## amorphous indium zinc oxide with an atomic In:Zn ratio of 1:5, O atom (bonded to 4 Zn; 3.15 Å from the defect) at an O vacancy holding one H (charge +1; as H on metal; the missing O was bonded to 4 Zn; nearest metals Zn at 1.9 Å, Zn at 2.0 Å, Zn at 2.2 Å, Zn at 2.3 Å and Zn at 2.7 Å)
HSE06 on r2SCAN geometries results
remark: such values missed their lab check; a learned potential made the glass
nuclear quadrupole coupling constant C_Q of ¹⁷O: 3.16 MHz

## bare Ir(111), ordered monolayer of the carboxylic acid C12H25NO2 (R-COOH → RCOO* + ½ H2, R = 11-aminoundecyl), 3.93 molecules per nm², 1 per cell
rev-vdW-DF2 results
remark: not checked against measurements; a thicker slab probably binds a little more strongly
per-molecule reaction energy ΔEr (from the uncoated surface and gaseous reactant, ΔEr < 0 favorable): -1.69 eV
grafting energy per unit area from the vapour onto the ungrafted surface (negative = favourable): -6.6 eV/nm²

## dissociation of adsorbed CH₃CH₂OH into adsorbed CH₂CH₂OH and H on CH₂CHCHCH₂-precovered Ru(0001) (2.0 CH₂CHCHCH₂ per nm²), in-plane cell area 1.02 nm²
r2SCAN+rVV10//rev-vdW-DF2 results
remark: not checked against measurements
ΔrE for separately adsorbed species: -0.25 eV

## In-Ga-Zn oxide (amorphous, 2:1:3 metal atomic ratio), Zn atom (bonded to 4 O; 3.82 Å from the defect) at an O vacancy (charge +2; the missing O was bonded to 3 In and 1 Zn; nearest metals Zn at 2.1 Å, In at 2.2 Å, In at 2.4 Å, In at 2.6 Å and In at 3.5 Å)
HSE06 on r2SCAN geometries results
remark: such values missed their lab check; a learned potential made the glass; includes a lasting rearrangement of the glass
QCC C_Q for Zn-67: -22.0 MHz

## bare Ge(100), with buckled dimers (p(2×2)), reaction Ti(NMe2)3* → Ti(NMe2)2* + NMe2* (further dissociation; following Ti(NMe2)4 → Ti(NMe2)3* + NMe2*; the grafted Ti is bonded to one Ge of the surface), 1.28 nm² cell
r2SCAN+rVV10 results
remark: not checked against measurements; the reference surface isn't in its lowest form
activation energy barrier (Ea): 3.10 eV
reverse activation barrier Ea(rev): 0.07 eV

## amorphous gallium zinc oxide with an atomic Ga:Zn ratio of 1:5, O atom (bonded to 4 Zn; 2.72 Å from the defect) at interstitial H (charge -1; as H on metal; nearest metals Zn at 1.6 Å, Zn at 1.8 Å, Zn at 3.0 Å, Zn at 3.0 Å and Zn at 3.2 Å)
HSE06 on r2SCAN geometries results
remark: such values missed their lab check; a learned potential made the glass; usually not the lowest form at this charge
nuclear quadrupole coupling constant C_Q of ¹⁷O: 1.69 MHz

## orthorhombic ZrSi₂ (space group Cmcm), diffusion of interstitial F, highest-energy transition state of (010) in-plane migration, F with 2 Si and 1 Zr neighbors
r2SCAN results
energy ħω of the lower of the two F modes transverse to the diffusion path (frozen lattice): 26 meV
ħω of F (stiffer of two modes perpendicular to the path, fixed host): 52 meV

## the aqueous cleavage of the Si-O bond of Si(NH2)3-OSiH3 (a cluster model of silicon oxynitride) by two HF, 3 further explicit waters, etchant at 1 mol/L, its parts already together, associative path
PBE0-D3(BJ)/SMD//B3LYP-D4 results
remark: this method missed its lab check
ΔG of the reactant complex vs. separated reactants (25 °C): -14.4 kJ mol⁻¹
ΔG‡(TS1) vs. separated reactants (Si–F formation + H transfer, 25 °C): 4.0 kJ mol⁻¹
ΔG of the first intermediate (adduct) vs. separated reactants at 25 °C: -50.4 kJ mol⁻¹
Gibbs free energy of the second transition state (H transfer) relative to the separated reactants at 25 °C: -44.4 kJ mol⁻¹
G(INT2, adduct) − G(separated reactants) at 25 °C: -68.5 kJ mol⁻¹
Gibbs free energy of TS3 (Si-F bond formation) relative to the separated reactants at 25 °C: -41.5 kJ mol⁻¹

## In-Ga-Zn oxide (amorphous, 5:1:3 metal atomic ratio), In atom (bonded to 6 O; 3.94 Å from the defect) at an O vacancy (charge 0; the missing O was bonded to 2 In and 2 Zn; nearest metals Zn at 1.5 Å, In at 1.9 Å, In at 2.0 Å, Zn at 2.9 Å and Zn at 3.5 Å)
r2SCAN results
remark: not checked against measurements; a learned potential made the glass; the structure isn't a minimum in HSE06; with the core hole its sign may differ
In 1s BE shift (initial state only) vs. mean In BE of the defect-free film: -0.09 eV
defect-induced initial-state shift in the In 1s binding energy of the same atom: -0.06 eV

## the aqueous cleavage of the Si-Si bond of Si(OH)3-SiH2PH2 (a cluster model of phosphorus-doped silicon) by HF, 3 further explicit waters, etchant at 1 mol/L, associative path
PBE0-D3(BJ)/SMD//B3LYP-D4 results
remark: this method missed its lab check
largest free energy barrier at 25 °C measured from the reactants or any preceding minimum: 72.6 kJ mol⁻¹
log10 k (Eyring, per bond, k in s⁻¹, 25 °C, 1 M etchant): 0.1

## rhombohedral LaAlO3 (space group R-3c), N on O's site next to a vacancy of La, in its lowest form at each charge
HSE06 results
remark: rough, as the host's stress is far from linear; its two charges lie on unlike sites or axes; not checked against measurements
pressure derivative of the (+2/+1) level position above the valence-band maximum: -24 meV/GPa
∂(E_CBM − ε(+2/+1))/∂P: 15 meV/GPa

## Zr(NMe2)4 adsorbed on bare MgO(100), non-dissociative adsorption, θ = 0.71 nm⁻²
r2SCAN+rVV10 results
remark: not checked against measurements
Ead (negative values indicate attraction to the surface): -1.94 eV

## amorphous In-Ga oxide (In:Ga = 1:2), O atom (neighbours Ga at 1.83 Å (which has 4 O), In at 2.12 Å (5 O), In at 2.26 Å (6 O)), defect-free, quenched sample 5
r2SCAN results
remark: not checked against measurements; a learned potential made the glass
O 1s BE shift (initial state only) vs. mean O BE of the defect-free film: 0.31 eV

## a shorted capacitor of tetragonal (P4mm) PbTiO3 (001) between VN(001) electrodes, 16 cation planes thick, ending in TiO2 below and PbO above, rock-salt VN strained to fit the film, abrupt single-domain model, polarized toward the top interface, planes counted from the interface that the polarization points away from
r2SCAN+rVV10 results
remark: not checked against measurements; the electrode is strained by up to 5.3%
layer-projected DOS at the Fermi energy, cation layer 13: 0.24 per eV per cation
layer-projected DOS at the Fermi energy, cation layer 14: 0.016 per eV per cation
layer-projected DOS at the Fermi energy, cation layer 15: 0.51 per eV per cation
layer-projected DOS at the Fermi energy, cation layer 16: 0.27 per eV per cation

## the reaction CH3CH(CH3)NC(C)NCH(CH3)CH3* → CH3CH(CH3)NCC* + CH3CH(CH3)N* on Co/Si-terminated CoSi2(110)
RPBE//rev-vdW-DF2 results
remark: not checked against measurements
ΔrE for separately adsorbed species: -0.18 eV

## In-Ga-Zn oxide (amorphous, 5:1:6 metal atomic ratio), O atom (bonded to 1 In, 1 Ga and 2 Zn; to 1 Ga and 2 Zn without the defect; 3.52 Å from the defect) at interstitial H (charge -1; as H on metal; nearest metals In at 1.9 Å, In at 2.1 Å, Zn at 2.7 Å, Zn at 2.9 Å and In at 3.1 Å)
r2SCAN results
remark: not checked against measurements; a learned potential made the glass; usually not the lowest form at this charge; without the cell's charged background, about 0.2 eV higher per unit of positive charge; with the core hole its sign may differ
O 1s BE shift (initial state only) vs. mean O BE of the defect-free film: 0.05 eV
defect-induced initial-state shift in the O 1s binding energy of the same atom: 0.19 eV

## 3C-SiC (space group F-43m), C-site Gd, charge state +3, Gd relaxed off-center
PBEsol (partly with r2SCAN force constants) + T-matrix results
remark: not checked against measurements; the defect's scattering is probably a little low; a charged defect's resonance can depend on the cell's size; from a small supercell, whose images affect the defect strongly
ν_res, lowest resonant scattering frequency of phonons, sharp or broad, from phase shifts: 2.4 THz

## subsurface interstitial F under the Al-terminated Al3Ti(110) surface, 1.4 F atoms/nm², most stable site up to 2.15 Å deep
rev-vdW-DF2 results
remark: this method missed its lab check on pure metals
F absorption energy relative to gas-phase HF − ½ H₂ (negative = exothermic): 0.38 eV
energy with respect to surface-adsorbed F: 1.90 eV

## aminated m-HfO₂(001) bearing 3.8 μ-NH₂ and 3.8 μ-OH per nm², recoil ejection of Hf from the surface, kick along the outward normal to Hf, 5 Hf-O and 1 Hf-N bonds to the surface, 2.15 Å below the highest atom, 1.06 nm² cell at 0 K, one trajectory at 12.29 eV recoil
r2SCAN molecular dynamics results
remark: may be off, as the trajectory didn't conserve energy well
potential energy change ΔV at 14.8 fs along the trajectory: 1.89 eV
potential energy change ΔV at 31.3 fs along the trajectory: 3.91 eV
potential energy change ΔV at 50.8 fs along the trajectory: 5.76 eV
potential energy change ΔV at 76.3 fs along the trajectory: 7.40 eV
potential energy change ΔV at 109.3 fs along the trajectory: 8.40 eV
potential energy change ΔV at 154.3 fs along the trajectory: 8.75 eV

## O_3≡Ge• center near the Ge(001)/nitrided GeO₂ interface, 5.1 Å into the amorphous GeO2 from interface 1, total charge 0, reaction: Ge• + HF → Ge-F + H
HSE06 results
remark: one path at one site in one model; the released atom ends up bonded, not free; an end point may not be fully relaxed; the path dips below its end; not checked against measurements
reaction energy (negative = exothermic): 0.00 eV

## oxygen vacancy with incorporated nitrogen near the interface between amorphous Al₂O₃ and the amorphous InGaZn₄O₇ beneath it, at a depth of 2.2 Å in amorphous InGaZn₄O₇ from interface 1
HISS results
remark: one site in one model; a lower structure may be missing; the defect moves or rebonds away from this site; includes a wider rearrangement of the stack; not checked against measurements
DFT reaction energy of passivation against N₂ molecules, EF at mid-gap in amorphous InGaZn₄O₇ (negative values exothermic): 1.31 eV
energy of reaction for passivation from NH₃ with 3/2 H₂ given off, Fermi energy at midgap of amorphous InGaZn₄O₇ (negative = exothermic): 2.54 eV

## zb-Al₀.₇₅Sc₀.₂₅N:Zn,Ti with Zn on 8.33% and Ti on 8.33% of cation sites, no applied stress, one SQS realization with cell contents Al₂₈Sc₁₂Ti₄Zn₄N₄₈
LDA results
remark: not checked against measurements
lattice parameter a: 4.488 angstrom

## hexagonal GaN, Mn-P pair (Mn_Ga–P_N), charge 0, spin 2, about C3v symmetry, nucleus: N with 3 Ga at 1.92 to 1.94 Å and 1 Mn at 1.99 Å, 1.99 Å from the atom with the most spin, mean of 3 alike
HSE06 results
¹⁴N principal hyperfine coupling constant (smallest in magnitude): -0.43 MHz
¹⁴N HFC principal value Aii (second largest in magnitude): 0.59 MHz
A(¹⁴N) principal value (largest in magnitude): 1.09 MHz
part of the ¹⁴N hyperfine constant a_iso due to core-electron spin polarization: -0.19 MHz

## thulium-doped Hf₀.₅Zr₀.₅O₂ in the polar Pca2_1 phase, Tm on 12.5% of cation sites with compensating V_O on 3.12% of O sites, no applied stress, one SQS realization with cell contents Hf₁₄Zr₁₄Tm₄O₆₂
r2SCAN+rVV10 results
mass density: 8.291 g/cm^3
effective infrared-active mode frequency: 287 cm⁻¹